Relaxed structures from a DFT study of a vacancy of O at the 180° domain wall on (010) in polar orthorhombic (Pca21) HfO2

They can include metastable forms and reference structures, such as a clean host or a free molecule. Learned potentials proposed many of the starting structures, and made any amorphous part.

The defect with the wall at one place (Hf72O143), relaxed in r2SCAN+rVV10:
215
Lattice="5.013 5.2835 0 -5.013 5.2835 0 -0.0003 0.0006 45.7953" pbc="T T T"
O -1.297 1.58 0.005
O 1.209 3.772 0.003
O -1.296 4.156 0.006
O 3.717 4.156 0.006
O -3.804 6.349 0.005
O 1.209 6.349 0.005
O -1.297 6.863 0.005
O 1.21 9.056 0.004
Hf 0.039 2.547 1.237
Hf -2.467 5.382 1.239
Hf 2.546 5.382 1.239
Hf 0.04 7.831 1.237
O 1.742 1.907 2.275
O -0.764 6.021 2.275
O 4.249 6.022 2.275
O 1.742 7.19 2.275
O -0.822 3.411 2.858
O -3.329 4.516 2.858
O 1.685 4.516 2.858
O -0.822 8.695 2.858
Hf -2.538 2.793 3.924
Hf 2.475 2.793 3.924
Hf -0.032 5.133 3.924
Hf -0.032 10.416 3.924
O -1.272 1.448 4.939
O -3.779 6.477 4.939
O 1.234 6.477 4.939
O -1.272 6.732 4.939
O 1.231 3.842 5.288
O -1.275 4.083 5.289
O 3.738 4.083 5.289
O 1.231 9.126 5.288
Hf -0.018 2.477 6.305
Hf -2.525 5.447 6.305
Hf 2.488 5.447 6.305
Hf -0.018 7.761 6.305
O 1.781 1.935 7.305
O -0.725 5.988 7.305
O 4.288 5.988 7.305
O 1.781 7.219 7.305
O -0.731 3.347 8.002
O -3.238 4.575 8.002
O 1.776 4.575 8.002
O -0.731 8.631 8.002
Hf -2.533 2.808 9.005
Hf 2.48 2.808 9.005
Hf -0.027 5.114 9.005
Hf -0.027 10.397 9.005
O -1.28 1.424 10
O -3.786 6.497 10
O 1.227 6.497 10
O -1.28 6.707 10.001
O 1.227 3.856 10.378
O -1.28 4.065 10.377
O 3.733 4.065 10.378
O 1.227 9.139 10.378
Hf -0.026 2.47 11.373
Hf -2.533 5.45 11.373
Hf 2.48 5.45 11.373
Hf -0.026 7.753 11.373
O 1.782 1.936 12.371
O -0.724 5.983 12.371
O 4.289 5.982 12.371
O 1.782 7.22 12.37
O -0.724 3.34 13.077
O -3.231 4.578 13.078
O 1.782 4.578 13.078
O -0.724 8.624 13.078
Hf -2.533 2.807 14.075
Hf 2.481 2.807 14.075
Hf -0.027 5.111 14.075
Hf -0.026 10.394 14.075
O -1.281 1.422 15.07
O -3.786 6.494 15.074
O 1.226 6.495 15.071
O -1.282 6.706 15.071
O 1.226 3.85 15.449
O -1.282 4.064 15.445
O 3.732 4.065 15.447
O 1.226 9.136 15.449
Hf -0.029 2.467 16.442
Hf -2.535 5.444 16.446
Hf 2.478 5.446 16.444
Hf -0.028 7.753 16.444
O -0.736 5.987 17.443
O 4.278 5.985 17.447
O 1.762 1.92 17.463
O 1.769 7.211 17.451
O -0.734 3.343 18.134
O -3.235 4.576 18.149
O 1.779 4.568 18.139
O -0.731 8.629 18.141
Hf -2.523 2.797 19.148
Hf 2.49 2.799 19.145
Hf -0.022 5.108 19.135
Hf -0.018 10.399 19.144
O -1.274 1.435 20.157
O -3.789 6.466 20.214
O 1.226 6.466 20.167
O -1.273 6.713 20.15
O 1.23 3.812 20.497
O -1.275 4.096 20.495
O 3.737 4.088 20.501
O 1.224 9.091 20.507
Hf -2.54 5.416 21.522
Hf 2.465 5.421 21.509
Hf -0.058 7.766 21.522
Hf -0.017 2.469 21.55
O -0.896 6.073 22.632
O 4.163 6.056 22.586
O 1.634 7.112 22.62
O 1.7 4.462 23.116
O -0.795 3.373 23.16
O -3.288 4.552 23.155
O -0.801 8.662 23.157
Hf -2.478 2.719 24.212
Hf 2.529 2.695 24.176
Hf 0.046 5.178 24.197
Hf 0.055 10.493 24.19
O -1.289 1.524 25.44
O 1.223 3.695 25.424
O -1.291 4.224 25.43
O 3.719 4.232 25.426
O -3.786 6.417 25.429
O 1.223 6.402 25.412
O -1.294 6.802 25.445
O 1.212 8.99 25.432
Hf -0.119 2.749 26.668
Hf -2.622 5.19 26.669
Hf 2.391 5.188 26.66
Hf -0.137 8.04 26.664
O -1.825 3.388 27.703
O 3.183 3.391 27.706
O 0.676 4.557 27.694
O 0.68 9.844 27.7
O 0.738 1.884 28.288
O -1.771 6.061 28.289
O 3.242 6.06 28.284
O 0.734 7.168 28.279
Hf -0.052 5.443 29.347
Hf 2.451 7.781 29.348
Hf -0.054 0.16 29.351
Hf -2.56 7.781 29.356
O 1.187 3.845 30.364
O -1.319 4.098 30.365
O 3.693 4.098 30.367
O 1.187 9.128 30.365
O -1.318 1.449 30.715
O -3.823 6.493 30.716
O 1.19 6.492 30.712
O -1.316 6.731 30.717
Hf -0.069 2.814 31.731
Hf -2.574 5.127 31.731
Hf 2.438 5.128 31.731
Hf -0.067 8.097 31.731
O -1.867 3.355 32.731
O 3.145 3.355 32.732
O 0.639 4.586 32.731
O 0.64 9.869 32.732
O 0.643 1.942 33.428
O -1.862 5.998 33.428
O 3.151 5.998 33.428
O 0.645 7.225 33.427
Hf -0.061 0.174 34.431
Hf -0.062 5.458 34.431
Hf -2.568 7.765 34.43
Hf 2.445 7.765 34.431
O 1.192 3.862 35.428
O -1.315 4.075 35.428
O 3.698 4.076 35.428
O 1.192 9.146 35.428
O -1.315 1.434 35.803
O -3.821 6.504 35.803
O 1.192 6.504 35.803
O -1.315 6.717 35.803
Hf -0.061 2.815 36.8
Hf -2.568 5.122 36.8
Hf 2.445 5.122 36.8
Hf -0.061 8.099 36.8
O -1.863 3.355 37.804
O 3.15 3.355 37.804
O 0.644 4.581 37.804
O 0.644 9.865 37.804
O 0.638 1.941 38.499
O -1.868 5.994 38.499
O 3.145 5.994 38.499
O 0.638 7.224 38.499
Hf -0.07 0.168 39.5
Hf -0.07 5.452 39.5
Hf -2.576 7.766 39.499
Hf 2.437 7.766 39.499
O 1.188 3.846 40.516
O -1.319 4.087 40.516
O 3.694 4.087 40.517
O 1.188 9.13 40.516
O -1.322 1.452 40.865
O -3.828 6.481 40.865
O 1.185 6.481 40.865
O -1.322 6.736 40.865
Hf -0.055 2.796 41.881
Hf -2.562 5.136 41.881
Hf 2.45 5.136 41.881
Hf -0.055 8.08 41.881
O -1.772 3.413 42.947
O -4.278 4.518 42.947
O 0.734 4.518 42.947
O -1.772 8.696 42.947
O 0.676 1.908 43.529
O -1.83 6.022 43.53
O 3.183 6.022 43.53
O 0.676 7.191 43.529
Hf 2.379 2.547 44.566
Hf -0.127 5.382 44.567
Hf 4.886 5.382 44.567
Hf 2.379 7.831 44.566

The defect with the wall at one place (Hf72O143), relaxed in r2SCAN+rVV10:
215
Lattice="5.013 5.2835 0 -5.013 5.2835 0 -0.0003 0.0006 45.7953" pbc="T T T"
O -1.297 1.579 0.004
O 1.207 3.771 0.003
O -1.298 4.155 0.007
O 3.715 4.155 0.007
O -3.804 6.347 0.005
O 1.209 6.347 0.005
O -1.297 6.862 0.004
O 1.207 9.055 0.003
Hf 0.038 2.547 1.238
Hf -2.468 5.381 1.239
Hf 2.546 5.382 1.24
Hf 0.038 7.83 1.238
O 1.741 1.908 2.275
O -0.765 6.022 2.276
O 4.248 6.022 2.276
O 1.741 7.191 2.275
O -0.824 3.412 2.858
O -3.331 4.517 2.858
O 1.683 4.517 2.858
O -0.824 8.695 2.858
Hf -2.54 2.794 3.924
Hf 2.473 2.794 3.924
Hf -0.034 5.134 3.925
Hf -0.034 10.417 3.925
O -1.274 1.449 4.939
O -3.78 6.479 4.939
O 1.233 6.479 4.939
O -1.274 6.733 4.939
O 1.229 3.844 5.289
O -1.277 4.084 5.289
O 3.736 4.084 5.289
O 1.229 9.127 5.289
Hf -0.02 2.479 6.306
Hf -2.527 5.449 6.306
Hf 2.486 5.449 6.306
Hf -0.02 7.763 6.306
O 1.779 1.938 7.305
O -0.727 5.99 7.305
O 4.286 5.99 7.305
O 1.779 7.221 7.305
O -0.734 3.35 8.002
O -3.24 4.578 8.002
O 1.773 4.578 8.002
O -0.734 8.634 8.002
Hf -2.536 2.811 9.005
Hf 2.477 2.811 9.005
Hf -0.03 5.116 9.005
Hf -0.03 10.4 9.005
O -1.283 1.427 10
O -3.789 6.5 10
O 1.224 6.5 10
O -1.283 6.711 10.001
O 1.223 3.859 10.378
O -1.283 4.068 10.378
O 3.73 4.068 10.378
O 1.223 9.143 10.378
Hf -0.029 2.473 11.373
Hf -2.536 5.454 11.374
Hf 2.477 5.454 11.374
Hf -0.029 7.757 11.374
O 1.78 1.941 12.371
O -0.726 5.986 12.371
O 4.287 5.986 12.37
O 1.781 7.225 12.369
O -0.727 3.344 13.078
O -3.234 4.583 13.079
O 1.779 4.583 13.079
O -0.727 8.628 13.078
Hf -2.538 2.813 14.076
Hf 2.475 2.813 14.076
Hf -0.031 5.114 14.076
Hf -0.031 10.399 14.076
O -1.285 1.425 15.068
O -3.791 6.502 15.072
O 1.221 6.502 15.068
O -1.287 6.709 15.068
O -1.287 4.067 15.447
O 3.727 4.067 15.448
O 1.221 3.858 15.451
O 1.221 9.144 15.451
Hf -0.033 2.47 16.443
Hf -2.539 5.452 16.444
Hf 2.475 5.454 16.443
Hf -0.032 7.757 16.442
O -0.727 5.985 17.431
O 4.285 5.982 17.437
O 1.776 7.225 17.439
O 1.768 1.933 17.457
O -0.735 3.344 18.141
O 1.778 4.58 18.146
O -0.73 8.63 18.147
O -3.234 4.588 18.154
Hf -2.543 2.809 19.148
Hf -0.036 5.109 19.135
Hf -0.029 10.399 19.148
Hf 2.477 2.814 19.151
O -1.288 1.417 20.125
O 1.214 6.496 20.138
O -1.285 6.696 20.117
O -3.796 6.498 20.199
O 1.218 3.853 20.515
O -1.287 4.068 20.507
O 3.725 4.07 20.51
O 1.212 9.13 20.517
Hf -0.032 2.466 21.517
Hf -2.528 5.445 21.511
Hf 2.464 5.452 21.495
Hf -0.059 7.752 21.507
O -0.742 5.981 22.515
O 4.266 5.993 22.501
O 1.756 7.206 22.523
O -0.726 3.339 23.214
O 1.769 4.526 23.179
O -3.223 4.599 23.203
O -0.729 8.633 23.209
Hf -2.522 2.799 24.205
Hf 2.487 2.79 24.188
Hf -0.012 5.113 24.208
Hf -0.003 10.424 24.188
O -1.265 1.45 25.22
O -3.763 6.496 25.208
O 1.244 6.474 25.216
O -1.264 6.726 25.218
O 1.246 3.829 25.562
O -1.263 4.094 25.574
O 3.749 4.1 25.559
O 1.242 9.121 25.563
Hf -0.025 2.498 26.585
Hf -2.53 5.439 26.585
Hf 2.487 5.43 26.582
Hf -0.026 7.78 26.579
O 1.689 1.874 27.649
O 4.199 6.056 27.649
O 1.69 7.16 27.646
O -0.818 6.057 27.65
O -0.76 3.382 28.233
O -3.266 4.549 28.23
O 1.745 4.548 28.229
O -0.763 8.667 28.225
Hf -2.463 2.739 29.266
Hf 2.551 2.74 29.267
Hf 0.043 5.19 29.268
Hf 0.044 10.473 29.268
O -1.291 1.514 30.499
O 1.214 3.707 30.501
O -1.293 4.222 30.502
O 3.72 4.221 30.5
O -3.797 6.414 30.501
O 1.216 6.414 30.501
O -1.29 6.799 30.498
O 1.213 8.99 30.5
Hf -0.124 2.74 31.734
Hf -2.631 5.188 31.735
Hf 2.383 5.188 31.734
Hf -0.123 8.023 31.735
O -1.826 3.379 32.772
O 3.188 3.379 32.771
O 0.682 4.547 32.772
O 0.681 9.83 32.772
O 0.738 1.873 33.352
O -1.768 6.053 33.352
O 3.245 6.053 33.353
O 0.738 7.157 33.353
Hf -0.054 0.151 34.42
Hf -0.054 5.434 34.42
Hf -2.561 7.776 34.419
Hf 2.452 7.776 34.42
O 1.185 3.834 35.437
O -1.321 4.092 35.437
O 3.692 4.092 35.437
O 1.185 9.118 35.437
O -1.318 1.444 35.783
O -3.825 6.482 35.783
O 1.188 6.482 35.783
O -1.318 6.727 35.783
Hf -0.068 2.804 36.802
Hf -2.575 5.122 36.802
Hf 2.438 5.122 36.802
Hf -0.068 8.088 36.802
O -1.859 3.354 37.809
O 3.154 3.354 37.809
O 0.648 4.572 37.809
O 0.648 9.856 37.809
O 0.647 1.93 38.492
O -1.859 5.996 38.492
O 3.154 5.996 38.492
O 0.647 7.214 38.492
Hf -0.069 0.162 39.499
Hf -0.069 5.445 39.499
Hf -2.576 7.764 39.499
Hf 2.437 7.764 39.499
O 1.187 3.84 40.518
O -1.32 4.085 40.518
O 3.693 4.085 40.518
O 1.187 9.124 40.517
O -1.323 1.45 40.864
O -3.829 6.475 40.864
O 1.184 6.476 40.864
O -1.323 6.733 40.864
Hf -0.057 2.792 41.882
Hf -2.563 5.133 41.882
Hf 2.45 5.133 41.882
Hf -0.056 8.076 41.882
O -1.772 3.41 42.948
O -4.278 4.514 42.948
O 0.735 4.514 42.948
O -1.772 8.694 42.948
O 0.677 1.903 43.529
O -1.829 6.02 43.529
O 3.184 6.02 43.53
O 0.677 7.187 43.529
Hf 2.378 2.546 44.567
Hf -0.127 5.379 44.568
Hf 4.886 5.379 44.568
Hf 2.378 7.829 44.566
